{"compound": "Al3Sc", "space_group": "Pm-3m, no. 221", "system": "isolated [111] nanowire with a diameter of 1.31 nm, made, periodic Al42Sc14 cell of 56 atoms, current parallel to the wire, at 300 K", "method": "PBEsol on rescaled r2SCAN geometries", "remark": "not checked against measurements", "ballistic conductance [G₀]": 3.51, "ballistic conductance per cross-sectional area [×10¹⁵ S/m²]": 0.203, "ratio to the bulk's ballistic conductance per area": 0.369, "ratio to the bulk's conductivity (at the same constant relaxation time)": 0.100}
{"compound": "NbP", "space_group": "I4_1md, no. 109", "system": "isolated [110] nanowire with a diameter of 1.25 nm, made, periodic Nb18P18 cell of 36 atoms, current parallel to the wire, at 300 K", "method": "RPBE on rescaled r2SCAN geometries", "remark": "not checked against measurements; partly reconstructed from the ideal cut; functionals differ widely on its moments; its moments gain little, and may vanish with more k-points; the k-mesh may miscount a channel", "ballistic conductance (Fermi level shifted by -0.2 eV) [G₀]": 3.53, "ballistic conductance (Fermi level shifted by -0.1 eV) [G₀]": 3.22, "ballistic conductance (Fermi level shifted by +0.1 eV) [G₀]": 2.68, "ballistic conductance (Fermi level shifted by +0.2 eV) [G₀]": 3.30}
{"compound": "CoAl", "space_group": "Pm-3m", "system": "free-standing 0.46 nm diameter [110] nanowire, 6 atoms per repeat, as Al3Co3, 300 K, current along the wire", "method": "RPBE on rescaled PBEsol geometries", "remark": "not checked against measurements; partly reconstructed from the ideal cut", "ballistic conductance [G₀]": 2.03, "ballistic conductance per cross-sectional area [×10¹⁵ S/m²]": 0.897, "ratio to the bulk's ballistic conductance per area": 2.14, "ratio to the bulk's conductivity (at the same constant relaxation time)": 2.63, "share of the ballistic conductance in the majority spin channel [%]": 75}
{"compound": "Pt", "space_group": "Fm-3m, no. 225", "system": "isolated [100] nanowire with a diameter of 1.01 nm, made, 21 atoms/cell, 300 K, I ∥ wire axis", "method": "RPBE on rescaled PBEsol geometries", "remark": "not checked against measurements", "ballistic conductance (Fermi level shifted by -0.2 eV) [G₀]": 12.0, "ballistic conductance (Fermi level shifted by -0.1 eV) [G₀]": 13.2, "ballistic conductance (Fermi level shifted by +0.1 eV) [G₀]": 11.5, "ballistic conductance (Fermi level shifted by +0.2 eV) [G₀]": 9.30}
{"compound": "ZrN", "space_group": "Fm-3m, no. 225", "system": "isolated [111] nanowire with a diameter of 0.62 nm, made, periodic Zr10N10 cell of 20 atoms, current parallel to the wire, at 300 K", "method": "r2SCAN", "remark": "not checked against measurements; magnetic here, unlike the bulk, perhaps spuriously; gapped, so only thermal carriers conduct and the value is very unsure", "ballistic conductance [G₀]": 0.0867, "ballistic conductance per cross-sectional area [×10¹⁵ S/m²]": 0.0222, "ratio to the bulk's ballistic conductance per area": 0.0191, "ratio to the bulk's conductivity (at the same constant relaxation time)": 0.0062}
{"compound": "CuAl2", "space_group": "I4/mcm, no. 140", "system": "isolated [110] nanowire with a diameter of 0.8 nm, made, periodic Al20Cu10 cell of 30 atoms, current parallel to the wire, at 300 K", "method": "PBEsol on rescaled r2SCAN geometries", "remark": "not checked against measurements", "ballistic conductance [G₀]": 4.44, "ballistic conductance per cross-sectional area [×10¹⁵ S/m²]": 0.674, "ratio to the bulk's ballistic conductance per area": 0.752, "ratio to the bulk's conductivity (at the same constant relaxation time)": 0.312}
{"compound": "Ir", "space_group": "Fm-3m, no. 225", "system": "isolated [100] nanowire with a diameter of 1.23 nm, made, 32 atoms/cell, 300 K, I ∥ wire axis", "method": "PBEsol + non-self-consistent spin-orbit coupling on rescaled r2SCAN geometries", "remark": "not checked against measurements", "ballistic conductance (Fermi level shifted by -0.2 eV) [G₀]": 11.9, "ballistic conductance (Fermi level shifted by -0.1 eV) [G₀]": 13.0, "ballistic conductance (Fermi level shifted by +0.1 eV) [G₀]": 11.7, "ballistic conductance (Fermi level shifted by +0.2 eV) [G₀]": 12.5}
{"compound": "WC", "space_group": "P-6m2, no. 187", "system": "isolated [2-1-10] nanowire with a diameter of 1.09 nm, made, periodic W13C13 cell of 26 atoms, current parallel to the wire, at 300 K", "method": "PBEsol + non-self-consistent spin-orbit coupling on rescaled r2SCAN geometries", "remark": "not checked against measurements; functionals differ widely on its moments; its moments gain little, and may vanish with more k-points; run without spin, though it may be magnetic", "ballistic conductance [G₀]": 7.35, "ballistic conductance per cross-sectional area [×10¹⁵ S/m²]": 0.616, "ratio to the bulk's ballistic conductance per area": 2.06, "ratio to the bulk's conductivity (at the same constant relaxation time)": 1.79}
{"compound": "MoP", "space_group": "P-6m2, no. 187", "system": "isolated [10-10] nanowire with a diameter of 0.63 nm, made, periodic Mo6P6 cell of 12 atoms, current parallel to the wire, at 300 K", "method": "PBEsol + non-self-consistent spin-orbit coupling on rescaled r2SCAN geometries", "remark": "not checked against measurements; partly reconstructed from the ideal cut; gapped, so only thermal carriers conduct and the value is very unsure", "ballistic conductance [G₀]": 1.31, "ballistic conductance per cross-sectional area [×10¹⁵ S/m²]": 0.333, "ratio to the bulk's ballistic conductance per area": 0.537, "ratio to the bulk's conductivity (at the same constant relaxation time)": 0.260}
{"compound": "NiAl", "space_group": "Pm-3m, no. 221", "system": "isolated [111] nanowire with a diameter of 0.42 nm, made, periodic Al3Ni3 cell of 6 atoms, current parallel to the wire, at 300 K", "method": "PBEsol on rescaled r2SCAN geometries", "remark": "not checked against measurements", "ballistic conductance [G₀]": 3.17, "ballistic conductance per cross-sectional area [×10¹⁵ S/m²]": 1.73, "ratio to the bulk's ballistic conductance per area": 1.60, "ratio to the bulk's conductivity (at the same constant relaxation time)": 1.59}
{"compound": "Cu", "space_group": "Fm-3m", "system": "free-standing 0.76 nm diameter [110] nanowire, 10 atoms per repeat, 300 K, current along the wire", "method": "RPBE on rescaled r2SCAN geometries", "remark": "not checked against measurements", "ballistic conductance (Fermi level shifted by -0.2 eV) [G₀]": 7.94, "ballistic conductance (Fermi level shifted by -0.1 eV) [G₀]": 8.00, "ballistic conductance (Fermi level shifted by +0.1 eV) [G₀]": 7.99, "ballistic conductance (Fermi level shifted by +0.2 eV) [G₀]": 7.80}
{"compound": "TiN", "space_group": "Fm-3m, no. 225", "system": "isolated [110] nanowire with a diameter of 0.98 nm, made, periodic Ti12N12 cell of 24 atoms, current parallel to the wire, at 300 K", "method": "RPBE on rescaled r2SCAN geometries", "remark": "not checked against measurements; a lower magnetic state may have been missed; very sensitive to the Fermi level", "ballistic conductance (Fermi level shifted by -0.2 eV) [G₀]": 3.74, "ballistic conductance (Fermi level shifted by -0.1 eV) [G₀]": 5.82, "ballistic conductance (Fermi level shifted by +0.1 eV) [G₀]": 5.05, "ballistic conductance (Fermi level shifted by +0.2 eV) [G₀]": 4.17}
{"compound": "RhSi", "space_group": "Pnma, no. 62", "system": "isolated [010] nanowire with a diameter of 0.75 nm, made, periodic Rh5Si5 cell of 10 atoms, current parallel to the wire, at 300 K", "method": "PBEsol + non-self-consistent spin-orbit coupling on rescaled r2SCAN geometries", "remark": "not checked against measurements; functionals differ widely on its moments; its moments gain little, and may vanish with more k-points", "ballistic conductance (Fermi level shifted by -0.2 eV) [G₀]": 3.03, "ballistic conductance (Fermi level shifted by -0.1 eV) [G₀]": 3.20, "ballistic conductance (Fermi level shifted by +0.1 eV) [G₀]": 4.05, "ballistic conductance (Fermi level shifted by +0.2 eV) [G₀]": 3.70}
{"compound": "RhAl", "space_group": "Pm-3m, no. 221", "system": "isolated [100] nanowire with a diameter of 0.58 nm, made, periodic Al3Rh3 cell of 6 atoms, current parallel to the wire, at 300 K", "method": "PBEsol on rescaled r2SCAN geometries", "remark": "not checked against measurements", "ballistic conductance (Fermi level shifted by -0.2 eV) [G₀]": 3.85, "ballistic conductance (Fermi level shifted by -0.1 eV) [G₀]": 3.12, "ballistic conductance (Fermi level shifted by +0.1 eV) [G₀]": 3.73, "ballistic conductance (Fermi level shifted by +0.2 eV) [G₀]": 3.07}
{"compound": "Al", "space_group": "Fm-3m", "system": "free-standing 1.27 nm diameter [100] nanowire, 32 atoms per repeat, 300 K, current along the wire", "method": "r2SCAN", "remark": "not checked against measurements", "ballistic conductance (Fermi level shifted by -0.2 eV) [G₀]": 19.2, "ballistic conductance (Fermi level shifted by -0.1 eV) [G₀]": 21.3, "ballistic conductance (Fermi level shifted by +0.1 eV) [G₀]": 23.6, "ballistic conductance (Fermi level shifted by +0.2 eV) [G₀]": 17.9}
{"compound": "NbAs", "space_group": "I4_1md, no. 109", "system": "isolated [110] nanowire with a diameter of 0.61 nm, made, periodic Nb4As4 cell of 8 atoms, current parallel to the wire, at 300 K", "method": "PBEsol on rescaled r2SCAN geometries", "remark": "not checked against measurements; partly reconstructed from the ideal cut", "ballistic conductance [G₀]": 3.00, "ballistic conductance per cross-sectional area [×10¹⁵ S/m²]": 0.818, "ratio to the bulk's ballistic conductance per area": 13.3, "ratio to the bulk's conductivity (at the same constant relaxation time)": 24.7}
{"compound": "IrSi", "space_group": "Pnma", "system": "free-standing 0.47 nm diameter [010] nanowire, 4 atoms per repeat, as Ir2Si2, 300 K, current along the wire", "method": "r2SCAN", "remark": "not checked against measurements; very sensitive to the Fermi level", "ballistic conductance [G₀]": 1.28, "ballistic conductance per cross-sectional area [×10¹⁵ S/m²]": 0.569, "ratio to the bulk's ballistic conductance per area": 0.836, "ratio to the bulk's conductivity (at the same constant relaxation time)": 1.50}
{"compound": "TiSi", "space_group": "Pnma", "system": "free-standing 0.59 nm diameter [100] nanowire, 12 atoms per repeat, as Ti6Si6, 300 K, current along the wire", "method": "RPBE on rescaled r2SCAN geometries", "remark": "not checked against measurements; partly reconstructed from the ideal cut; gapped, so only thermal carriers conduct and the value is very unsure", "ballistic conductance [G₀]": 0.107, "ballistic conductance per cross-sectional area [×10¹⁵ S/m²]": 0.0298, "ratio to the bulk's ballistic conductance per area": 0.122, "ratio to the bulk's conductivity (at the same constant relaxation time)": 0.0485}
{"compound": "Au", "space_group": "Fm-3m, no. 225", "system": "isolated [100] nanowire with a diameter of 0.87 nm, made, 14 atoms/cell, 300 K, I ∥ wire axis", "method": "RPBE on rescaled r2SCAN geometries", "remark": "not checked against measurements; partly reconstructed from the ideal cut", "ballistic conductance (Fermi level shifted by -0.2 eV) [G₀]": 6.54, "ballistic conductance (Fermi level shifted by -0.1 eV) [G₀]": 7.72, "ballistic conductance (Fermi level shifted by +0.1 eV) [G₀]": 7.37, "ballistic conductance (Fermi level shifted by +0.2 eV) [G₀]": 3.35}
{"compound": "W", "space_group": "Im-3m", "system": "free-standing 1.04 nm diameter [110] nanowire, 24 atoms per repeat, 300 K, current along the wire", "method": "PBEsol + non-self-consistent spin-orbit coupling on rescaled r2SCAN geometries", "remark": "not checked against measurements; run without spin, though it may be magnetic", "ballistic conductance (Fermi level shifted by -0.2 eV) [G₀]": 4.91, "ballistic conductance (Fermi level shifted by -0.1 eV) [G₀]": 5.49, "ballistic conductance (Fermi level shifted by +0.1 eV) [G₀]": 5.76, "ballistic conductance (Fermi level shifted by +0.2 eV) [G₀]": 5.04}
{"compound": "Ta", "space_group": "Im-3m", "system": "free-standing 1.32 nm diameter [100] nanowire, 25 atoms per repeat, 300 K, current along the wire", "method": "RPBE on rescaled r2SCAN geometries", "remark": "not checked against measurements; functionals differ widely on its moments", "ballistic conductance (Fermi level shifted by -0.2 eV) [G₀]": 22.8, "ballistic conductance (Fermi level shifted by -0.1 eV) [G₀]": 25.3, "ballistic conductance (Fermi level shifted by +0.1 eV) [G₀]": 22.7, "ballistic conductance (Fermi level shifted by +0.2 eV) [G₀]": 20.5}
{"compound": "PtAl", "space_group": "P2_13, no. 198", "system": "isolated [100] nanowire with a diameter of 0.48 nm, made, periodic Al3Pt3 cell of 6 atoms, current parallel to the wire, at 300 K", "method": "PBEsol on rescaled r2SCAN geometries", "remark": "not checked against measurements; partly reconstructed from the ideal cut", "ballistic conductance (Fermi level shifted by -0.2 eV) [G₀]": 2.94, "ballistic conductance (Fermi level shifted by -0.1 eV) [G₀]": 3.00, "ballistic conductance (Fermi level shifted by +0.1 eV) [G₀]": 3.14, "ballistic conductance (Fermi level shifted by +0.2 eV) [G₀]": 3.91}
{"compound": "Nb", "space_group": "Im-3m, no. 229", "system": "isolated [110] nanowire with a diameter of 0.83 nm, made, 14 atoms/cell, 300 K, I ∥ wire axis", "method": "RPBE on rescaled r2SCAN geometries", "remark": "not checked against measurements; functionals differ widely on its moments", "ballistic conductance [G₀]": 6.15, "ballistic conductance per cross-sectional area [×10¹⁵ S/m²]": 0.862, "ratio to the bulk's ballistic conductance per area": 0.470, "ratio to the bulk's conductivity (at the same constant relaxation time)": 0.302, "share of the ballistic conductance in the majority spin channel [%]": 47}
{"compound": "Rh", "space_group": "Fm-3m, no. 225", "system": "isolated [100] nanowire with a diameter of 0.83 nm, made, 15 atoms/cell, 300 K, I ∥ wire axis", "method": "r2SCAN", "remark": "not checked against measurements; magnetic here, unlike the bulk, perhaps spuriously; functionals differ widely on its moments; a lower magnetic state may have been missed", "ballistic conductance (Fermi level shifted by -0.2 eV) [G₀]": 7.21, "ballistic conductance (Fermi level shifted by -0.1 eV) [G₀]": 6.08, "ballistic conductance (Fermi level shifted by +0.1 eV) [G₀]": 7.80, "ballistic conductance (Fermi level shifted by +0.2 eV) [G₀]": 6.60}